Simulation summary

r²SCAN+D3(BJ) gives a Zr-for-Hf substitution (Zr(Hf)) (site 3 of 4) in ordered HfS0.25Se1.75 (Pm) (sublattice concentration 1/8) a unit cell dimension a of 6.486 angstrom, a unit-cell edge length b of 3.746 angstrom, a cell parameter along the c axis of 12.33 angstrom, a mean distance between the dopant and its 6 nearest neighbours of 2.651 angstrom and a relative change in mean atomic volume of 0.146 %.

r2SCAN predicts that a Pb-for-Ge substitution (Pb(Ge)) in Mg3PtAl3Ge2 (P-62m) (sublattice concentration 1/6) has a unit cell dimension a of 6.834 angstrom, a cell parameter along the c axis of 4.005 angstrom, a mean distance between the dopant and its 9 nearest neighbours of 2.913 angstrom and a relative change in mean atomic volume of 2.830 %.